First-principles data

Cd$_3$Hg$_2$STe$_4$ in R3m, no. 160 by Stillinger-Weber (force field) → atomic volume 31.9 Å³ per atom
CaLiScIn in F-43m, no. 216 by optB88-vdW (remark: without LO-TO splitting) → top zone-centre optical mode 267 1/cm
AlB2PAs2 in Imm2 by GGA-PBEsol (remark: doubtful) → mean high-frequency relative permittivity 10.65, n$_∞$ (orientational average) 3.264
AuS$_2$ in Pa-3, no. 205 by r²SCAN+SOC → N(E) within ~0.4 eV of E$_F$ 0.411 states/eV per atom
Ba$_2$La$_4$SO$_7$ in R3m, no. 160 by r2SCAN meta-GGA → lowest q = 0 optical phonon frequency ν$_{opt}$ (minus sign if imaginary) 49.92 1/cm
NiAg$_2$Sn$_2$ in P-6m2, no. 187, in the NiCu$_2$Sn$_2$ lattice by r2SCAN meta-GGA → nearest-neighbor distance averaged over all atoms 2.508 Å, average nearest-neighbor distance at the 11-coordinate Ag site 2.742 Å
As$_4$Se$_5$ in P2$_1$/m, no. 11 by HSE06+D3(BJ) → calculated min. direct gap 2.005 eV, directionally averaged hole effective mass (harmonic mean) 0.666 m_0
NaRbS in P42/mmc by r²SCAN+rVV10 → conduction-band effective mass 0.33 m_0
LaFeGe3 in I4mm, -1.5% biaxial strain in the (001) plane by r²SCAN+SOC → N(E) within ~0.2 eV of E$_F$ 0.466 states/eV per atom, energy relative to the unstrained structure 5.377 meV atom⁻¹, half-trace of the in-plane stress tensor (compression negative) -3.181 GPa
CdRhNiIn in F-43m, no. 216 by HSE06 hybrid DFT (remark: without LO-TO splitting) → top zone-centre optical mode 187 1/cm
Sr$_3$Zn$_2$O$_5$ in Immm, no. 71 by HISS (remark: doubtful) → conduction-band effective mass 0.63 m_0
MnP-type NiSi, +1% isotropic strain within the (100) plane by DFT-LDA → energy relative to the unstrained structure 2.238 meV atom⁻¹, half-trace of the in-plane stress tensor (compression negative) 2.989 GPa
Co$_3$N in P6$_3$22, no. 182, -2.25% (11-20) biaxial strain, out-of-plane dimension fixed by HSE06 hybrid DFT → net magnetic moment μ 0.99 Bohr magnetons per atom
BaSr$_2$Pb$_3$S$_6$ in C2/m, no. 12 by MACE-MPA-0+D3(BJ) (machine-learned potential) → ΔE$_f$ -1.44 eV per atom
Rb2VF4 in I4/mmm by GGA-PBEsol → Debye characteristic temperature from elastic data 298.5 K
K$_2$TlCl$_3$ in Immm, no. 71, +0.5% isotropic strain within the (100) plane by GGA-PBEsol → lowest q = 0 optical phonon frequency ν$_{opt}$ (minus sign if imaginary) 46.24 1/cm
cubic ReO3 in Pm-3m by SOGGA → calculated VBM–CBM gap 0.00 eV [experiment: band gap = 0 eV (metallic, no gap)]
LaAlPAs in R3m, no. 160 by rev-vdW-DF2 (remark: doubtful) → conduction-band effective mass 0.14 m_0
CdMgZnSSe$_2$ in Cc, no. 9 by GGA-PBEsol → low-frequency dielectric constant 9.0
SrCaMgPAs in Cmc2$_1$, no. 36, at a pressure of 1 GPa by HSE06 hybrid DFT → maximum distance from Sr to its first-shell neighbors 3.706 Å, relative volume change -2.141 %
CdInSbS in R3m, no. 160 by GGA-PBEsol → Voigt–Reuss–Hill shear modulus 18.00 GPa, E$_{VRH}$ 48.02 GPa, elastic stiffness c11 76.80 GPa, elastic stiffness c12 35.47 GPa, elastic stiffness c13 31.22 GPa, elastic stiffness c33 83.98 GPa
Pt2SSe2Te in P3m1 by optB86b-vdW → N(E) within ~0.2 eV of E$_F$ 0.249 states/eV per atom
Pb$_5$S$_4$Se in I4/mmm, no. 139 by GGA-PBEsol → atomic volume 26.3 Å³ per atom
TaHf$_2$W$_3$ in P4/mmm, no. 123 by HSE06 hybrid DFT → calculated VBM–CBM gap 0.00 eV
Cs$_3$KBeBi$_2$ in R3m, no. 160 by HLE16 → conduction-band effective mass 0.36 m_0
WTeCl4 in P-1 by r²SCAN+D3(BJ) (remark: doubtful) → conduction-band effective mass 2.50 m_0
chalcopyrite MgSiP2 in I-42d by DFT-LDA → ΔE$_f$ -0.43 eV per atom
YNi$_2$P$_2$ in P-3m1, no. 164 by GGA-PBEsol → phonon-limited in-plane resistivity ρ$_{ab}$ at 300 K 16.00 uOhm cm, phonon-induced electrical resistivity in the c direction at 300 K 18.80 uOhm cm, λ$_e$-ph 0.315, electron mean free path at 300 K 7.433 nm
Fr2KYI6 (francium potassium yttrium iodide) in Fm-3m, on the lattice of Fr2KYBr6 by r2SCAN meta-GGA → nearest-neighbor distance averaged over all atoms 3.157 Å, average nearest-neighbor distance at the 2-coordinate I site 2.951 Å
TaNb2N3 in R32 by GGA-PBEsol → atomic volume 10.6 Å³ per atom
Y$_2$SSe$_2$ in R-3m, no. 166 by HSE06+D3 → atomic volume 27.5 Å³ per atom
BaGa$_2$S$_2$Se$_2$ in Cccm, no. 66 by HSE06 hybrid DFT → calculated VBM–CBM gap 3.20 eV